Calculated properties

hybrid DFT (HSE06) gives Laves phase CsBi2 (r2SCAN structure) (remark: without dispersion, so weakly bound layers or chains may lie too far apart) a ballistic conductance per area (across the (001) plane) of 0.477 ×10¹⁵ S/m², a ballistic conductance per area (across the (110) plane) of 0.485 ×10¹⁵ S/m² and a ballistic conductance per area (across the (111) plane) of 0.434 ×10¹⁵ S/m².
DFT (r2SCAN) predicts that LaMg2Cu9 (P63/mmc) (r2SCAN structure) has a ballistic conductance per area (across the (0001) plane) of 0.540 ×10¹⁵ S/m², a ballistic conductance per area (across the (10-10) plane) of 0.363 ×10¹⁵ S/m², a ballistic conductance per area (across the (11-20) plane) of 0.369 ×10¹⁵ S/m² and a ballistic conductance per area (across the (10-11) plane) of 0.388 ×10¹⁵ S/m².
TASK gives NiAs-type CuSn (P63/mmc) (remark: not checked against measurements) a ballistic conductance per area (across the (0001) plane) of 0.806 ×10¹⁵ S/m², a ballistic conductance per area (across the (10-10) plane) of 0.839 ×10¹⁵ S/m², a ballistic conductance per area (across the (11-20) plane) of 0.841 ×10¹⁵ S/m², a ballistic conductance per area (across the (10-11) plane) of 0.813 ×10¹⁵ S/m² and a ballistic conductance per area (mean over all planes) of 0.813 ×10¹⁵ S/m².
hybrid DFT (HSE06) gives orthorhombic WP2 (r2SCAN structure, axes a < c < b) a ballistic conductance per area (across the (001) plane) of 0.174 ×10¹⁵ S/m², a ballistic conductance per area (across the (100) plane) of 0.161 ×10¹⁵ S/m², a ballistic conductance per area (across the (010) plane) of 0.0858 ×10¹⁵ S/m², a ballistic conductance per area (across the (110) plane) of 0.157 ×10¹⁵ S/m², a ballistic conductance per area (across the (101) plane) of 0.161 ×10¹⁵ S/m² and a ballistic conductance per area (across the (011) plane) of 0.168 ×10¹⁵ S/m².
LAK gives IrGe4 (P3121) (r2SCAN structure) a ballistic conductance per area (across the (0001) plane) of 0.246 ×10¹⁵ S/m², a ballistic conductance per area (across the (10-10) plane) of 0.0900 ×10¹⁵ S/m², a ballistic conductance per area (across the (11-20) plane) of 0.0884 ×10¹⁵ S/m² and a ballistic conductance per area (across the (10-11) plane) of 0.158 ×10¹⁵ S/m².
DFT-PBEsol predicts that B19 WIr (r2SCAN structure, axes b < a < c) has a ballistic conductance per area (across the (111) plane) of 1.04 ×10¹⁵ S/m².
LAK predicts that TiCuSi (Pnma) (r2SCAN structure, axes b < a < c) has a ballistic conductance per area (across the (001) plane) of 0.340 ×10¹⁵ S/m², a ballistic conductance per area (across the (100) plane) of 0.494 ×10¹⁵ S/m², a ballistic conductance per area (across the (010) plane) of 0.360 ×10¹⁵ S/m², a ballistic conductance per area (across the (110) plane) of 0.389 ×10¹⁵ S/m², a ballistic conductance per area (across the (101) plane) of 0.455 ×10¹⁵ S/m² and a ballistic conductance per area (across the (011) plane) of 0.359 ×10¹⁵ S/m².
DFT (r2SCAN) predicts that Nb3Si2 (P4/mbm) (r2SCAN structure) has a ballistic conductance per area (across the (001) plane) of 0.446 ×10¹⁵ S/m², a ballistic conductance per area (across the (100) plane) of 0.646 ×10¹⁵ S/m², a ballistic conductance per area (across the (110) plane) of 0.620 ×10¹⁵ S/m², a ballistic conductance per area (across the (101) plane) of 0.505 ×10¹⁵ S/m² and a ballistic conductance per area (across the (111) plane) of 0.533 ×10¹⁵ S/m².
r2SCAN+SOC predicts that Os (P63/mmc) (r2SCAN structure) has a ballistic conductance per area (across the (0001) plane) of 1.37 ×10¹⁵ S/m², a ballistic conductance per area (across the (10-10) plane) of 1.07 ×10¹⁵ S/m², a ballistic conductance per area (across the (11-20) plane) of 1.10 ×10¹⁵ S/m² and a ballistic conductance per area (across the (10-11) plane) of 1.28 ×10¹⁵ S/m².
DFT-PBEsol predicts that La4Al5Br2 (Cmmm) (r2SCAN structure, axes c < a < b) has a ballistic conductance per area (across the (001) plane) of 0.207 ×10¹⁵ S/m², a ballistic conductance per area (across the (100) plane) of 0.138 ×10¹⁵ S/m², a ballistic conductance per area (across the (010) plane) of 0.130 ×10¹⁵ S/m², a ballistic conductance per area (across the (110) plane) of 0.146 ×10¹⁵ S/m², a ballistic conductance per area (across the (101) plane) of 0.204 ×10¹⁵ S/m² and a ballistic conductance per area (across the (011) plane) of 0.206 ×10¹⁵ S/m².
DFT-PBEsol gives LaCoSi3 (I4mm) (r2SCAN structure) a ballistic conductance per area (across the (001) plane) of 0.360 ×10¹⁵ S/m², a ballistic conductance per area (across the (100) plane) of 0.422 ×10¹⁵ S/m², a ballistic conductance per area (across the (110) plane) of 0.437 ×10¹⁵ S/m², a ballistic conductance per area (across the (101) plane) of 0.428 ×10¹⁵ S/m² and a ballistic conductance per area (across the (111) plane) of 0.436 ×10¹⁵ S/m².
DFT (r2SCAN) predicts that LuRh (Pm-3m) (r2SCAN structure) has a ballistic conductance per area (across the (001) plane) of 0.470 ×10¹⁵ S/m², a ballistic conductance per area (across the (110) plane) of 0.506 ×10¹⁵ S/m² and a ballistic conductance per area (across the (111) plane) of 0.522 ×10¹⁵ S/m².
DFT (r2SCAN) gives CaAuAl (Pnma) (r2SCAN structure, axes b < a < c) a ballistic conductance per area (across the (111) plane) of 0.391 ×10¹⁵ S/m².
DFT-PBEsol predicts that CaNiGa2 (Cmcm) (r2SCAN structure, axes a < c < b) has a ballistic conductance per area (across the (001) plane) of 0.677 ×10¹⁵ S/m², a ballistic conductance per area (across the (100) plane) of 0.618 ×10¹⁵ S/m², a ballistic conductance per area (across the (010) plane) of 0.435 ×10¹⁵ S/m², a ballistic conductance per area (across the (110) plane) of 0.606 ×10¹⁵ S/m², a ballistic conductance per area (across the (101) plane) of 0.637 ×10¹⁵ S/m² and a ballistic conductance per area (across the (011) plane) of 0.638 ×10¹⁵ S/m².
LAK predicts that SnNb3S6 (P63/mcm) (r2SCAN structure) has a ballistic conductance per area (across the (0001) plane) of 0.0445 ×10¹⁵ S/m², a ballistic conductance per area (across the (10-10) plane) of 0.248 ×10¹⁵ S/m², a ballistic conductance per area (across the (11-20) plane) of 0.248 ×10¹⁵ S/m² and a ballistic conductance per area (across the (10-11) plane) of 0.235 ×10¹⁵ S/m².
LAK predicts that Cu (Fm-3m) (r2SCAN structure) has a ballistic conductance per area (across the (001) plane) of 1.10 ×10¹⁵ S/m², a ballistic conductance per area (across the (110) plane) of 1.17 ×10¹⁵ S/m² and a ballistic conductance per area (across the (111) plane) of 1.12 ×10¹⁵ S/m².
r2SCAN+SOC gives MoPt2 (Immm) (remark: not checked against measurements; the lattice has imaginary phonons at 295 K in one or more functionals) a ballistic conductance per area (across the (111) plane) of 1.01 ×10¹⁵ S/m² and a ballistic conductance per area (mean over all planes) of 0.838 ×10¹⁵ S/m².
hybrid DFT (HSE06) predicts that CaAl2Ge2 (P-3m1) (r2SCAN structure) (remark: its Fermi surface is small, so slight doping could change this greatly) has a ballistic conductance per area (across the (0001) plane) of 0.00962 ×10¹⁵ S/m², a ballistic conductance per area (across the (10-10) plane) of 0.0177 ×10¹⁵ S/m², a ballistic conductance per area (across the (11-20) plane) of 0.0179 ×10¹⁵ S/m² and a ballistic conductance per area (across the (10-11) plane) of 0.0166 ×10¹⁵ S/m².
LAK gives YPd2Ge (Pnma) (r2SCAN structure, axes c < b < a) a ballistic conductance per area (across the (111) plane) of 0.221 ×10¹⁵ S/m².
r2SCAN+SOC predicts that rocksalt LaS (Fm-3m) (r2SCAN structure) (remark: without dispersion, so weakly bound layers or chains may lie too far apart) has a ballistic conductance per area (across the (001) plane) of 0.640 ×10¹⁵ S/m², a ballistic conductance per area (across the (110) plane) of 0.662 ×10¹⁵ S/m² and a ballistic conductance per area (across the (111) plane) of 0.672 ×10¹⁵ S/m².
DFT (r2SCAN) predicts that face-centered cubic K (r2SCAN structure) has a ballistic conductance per area (across the (001) plane) of 0.327 ×10¹⁵ S/m², a ballistic conductance per area (across the (110) plane) of 0.326 ×10¹⁵ S/m² and a ballistic conductance per area (across the (111) plane) of 0.326 ×10¹⁵ S/m².
r2SCAN+SOC gives PdSbTe (P213) (r2SCAN structure) a ballistic conductance per area (across the (001) plane) of 0.379 ×10¹⁵ S/m², a ballistic conductance per area (across the (110) plane) of 0.347 ×10¹⁵ S/m² and a ballistic conductance per area (across the (111) plane) of 0.352 ×10¹⁵ S/m².
LAK gives Ba3Ir4Ge16 (I4/mmm) (r2SCAN structure) a ballistic conductance per area (across the (001) plane) of 0.265 ×10¹⁵ S/m², a ballistic conductance per area (across the (100) plane) of 0.329 ×10¹⁵ S/m², a ballistic conductance per area (across the (110) plane) of 0.327 ×10¹⁵ S/m², a ballistic conductance per area (across the (101) plane) of 0.328 ×10¹⁵ S/m² and a ballistic conductance per area (across the (111) plane) of 0.326 ×10¹⁵ S/m².
DFT-PBEsol gives BaCuAs (P63/mmc) (r2SCAN structure) (remark: without dispersion, so weakly bound layers or chains may lie too far apart; it has a gap, or nearly one, in some functional, so may be no metal) a ballistic conductance per area (across the (0001) plane) of 0.0432 ×10¹⁵ S/m², a ballistic conductance per area (across the (10-10) plane) of 0.0719 ×10¹⁵ S/m², a ballistic conductance per area (across the (11-20) plane) of 0.0720 ×10¹⁵ S/m² and a ballistic conductance per area (across the (10-11) plane) of 0.0692 ×10¹⁵ S/m².